Computed values

At the CCSD(T)//ωB97X-D3(BJ) level, the gas-phase EI fragmentation FeI2(CO)2 + e⁻ → [FeI2(CO)]⁺ (rearrangement ion) + CO + 2e⁻ (remark: not checked against measurements; a ground state's spin is unsure) shows a 0 K thermochemical threshold energy of 9.61 eV.

At the r2SCAN+rVV10 level, a shorted capacitor of tetragonal (P4mm) PbZr0.5Ti0.5O3 (001) between Ag(001) electrodes (16 cation planes thick, ending in (Zr,Ti)O2 below and PbO above, ordered alloy, fcc Ag strained to fit the film, single domain, polarized toward the top interface) (remark: not checked against measurements) shows an out-of-plane polarisation P⊥ (film-centre structure, zero field) of 79.7 μC cm⁻², an out-of-plane strain ε33 at the film's midplane (reference: bulk at the same in-plane lattice) of -0.4 % and a bulk-averaged out-of-plane polar cation–anion offset Δz_bulk of 0.42 Å.

According to PBE0-D3(BJ) on a saddle from the learned potential OrbMol-v2, the gas-phase ligand exchange Ni(CH2CHCH2)Cp + Al(N(CH3)2)3 → Ni(N(CH3)2)Cp + Al(CH2CHCH2)(N(CH3)2)2 (remark: not checked against measurements; DFT didn't confirm this saddle) has a TS electronic energy relative to the isolated reactants (singlet surface, step 1 of 2) of -3.8 kJ mol⁻¹.

At the LDA on r2SCAN+rVV10 geometries level, a freestanding (001)-oriented monoclinic Hf0.5Zr0.5O2 (P21/c) thin film with a thickness of 6 cation layers (Hf and Zr in alternate planes, 2×1 cell, bare, doped with 1 Ti for Hf per 53 Å² cell, dopants in the second cation layer at the face with the lower vacuum level before doping) (remark: not checked against measurements) shows a dopant solution energy (rutile TiO2 consumed, monoclinic HfO2 formed) of 0.218 eV per Ti and a Δ(ΔE_vac) on doping (higher minus lower vacuum-level face of the undoped film) of 0.01 eV.

At the DD-r2SCAN level, the Be_Al-Zn_Al complex in 2H-AlN (lowest-energy structure taken separately for each charge) (remark: the spin is unsure; not checked against measurements) shows a relaxation volume in charge state 0 of 2.4 Å³, a slope of the defect formation energy versus biaxial strain in the (001) plane (tensile positive) for charge state 0 of -58 meV/%, a strain derivative of the defect formation energy for uniaxial stress along [100] (tensile strain positive), charge state 0, minimum over defect orientations of -22 meV/% and a dE_f/dε for uniaxial stress ∥ [100] (ε > 0 in tension, q = 0, max. over orientations) of -18 meV/%.

At the r²SCAN level, Be_C in tetragonal CNTi2 in I41/amd, #141 (ordered phase of the alloy) shows a Bader charge on Be of -0.57 e, a Be magnetic moment of 0 Bohr magnetons, a relaxation volume ΔV_rel of 4.1 Å³ and a shortest Be-Ti interatomic distance of 2.22 Å.

According to HSE, the C_O-Sc_Hf complex in m-HfO2 (charge 0, spin 1/2, on the O site with 3 Hf at a mean 2.08 Å, about C1 symmetry, nucleus: Sc with 6 O at 2.11 to 2.22 Å and 1 C at 2.29 Å, part of the defect, 2.29 Å from the atom with the most spin) has a net spin within the atom's Voronoi cell of 0.011 electrons, a s-orbital spin population in the atom's PAW sphere of 0.001 electrons, a p-projected spin magnetization within the atom's PAW sphere of 0.002 electrons and a d-orbital spin population in the atom's PAW sphere of 0.006 electrons.

At the RPBE ΔSCF on r2SCAN+rVV10 geometries level, a surface Ta atom (bonded to 10 Ta, and to 2 C and O of the adsorbate; level with the adsorbate-free surface's top heavy atom) beside the adsorbed product of the step W(CO)5* → W(CO)4* + CO* (earlier: W(CO)6 dissociates at its bond to CO) on pristine Ta(110) (adsorbed at an areal density of 0.81/nm²) (remark: its lab check passed, but had no case like this; the product may have lower forms) shows a Ta 4f7/2 BE (vs. EF, one-point calibration to experiment) of 22.09 eV and a Ta 4f7/2 core-level shift with respect to the substrate line of 0.53 eV.

According to r2SCAN+rVV10 + spin-orbit coupling, a freestanding 2H-phase WSe2 monolayer with one W atom replaced by Ta under 2% in-plane biaxial compression (remark: depends on the cell's size; a carrier spreads over the cell; such values missed their lab check) has a (0/-) acceptor level above the valence band of 0.42 eV, a (0/-) acceptor level below the conduction band of 1.00 eV and a (0/-1) transition level referenced to vacuum of -4.61 eV.

According to transition-state theory on HSE06-D3(BJ)//r2SCAN+rVV10, the reaction O-H* + GaBr3 → O-GaBr2* + HBr (first ligand exchange) on hydroxylated β-Ga2O3(010) surface (5.8 terminal OH nm⁻², 5.8 bridging OH nm⁻²) (1.37 nm² surface cell) (remark: r2SCAN+rVV10 missed its lab check on barriers; a lower path may exist; the products lie above the transition state; the saddle may be that of another motion) has a log10 k_int (k_int in s⁻¹, from an intermediate) at 100 °C of 2.6, a log10 k_int (k_int in s⁻¹, from an intermediate) at 200 °C of 5.0, a log10 k_int (k_int in s⁻¹, from an intermediate) at 300 °C of 6.6 and a log10 k_int (k_int in s⁻¹, from an intermediate) at 400 °C of 7.7.

According to optB88-vdW//rev-vdW-DF2, an adlayer of NH2 on Ir(100) (1.19 nm² cell) has a mean energy of formation per adsorbate from NH3(g) and H2(g) at 10.1 per nm² of -0.48 eV, a mean energy of formation per adsorbate from NH3(g) and H2(g) at 11.8 per nm² of -0.32 eV and a mean energy of formation per adsorbate from NH3(g) and H2(g) at 13.4 per nm² of -0.19 eV.

According to r2SCAN ΔSCF on r2SCAN+rVV10 geometries, a C atom (bonded to H, 2 C and Mg; C-C 1.37 to 1.48 Å, C-Mg 2.34 Å) of intact adsorbed MgCp2 on dried amorphous SiO2 surface with strained, exposed Si and a free OH density of 1.4 nm⁻² (adsorbed at an areal density of 0.69/nm²) (remark: not checked against measurements; one small patch, and a learned potential made the glass; the surface is metastable, as it has a lower form; partly dissociated, with a bond stretched by over 18%; at best metastable, as a reacted form is lower; less sure, as electrons probably drifted into a level that the hole pulls down) has a C 1s core-level shift with respect to C bound to H, 2 C and Mg in gas-phase magnesocene of 0.80 eV and a final-state (screening) contribution to the C 1s binding-energy shift relative to C bonded to H, 2 C and Mg in gaseous MgCp2 of -0.94 eV.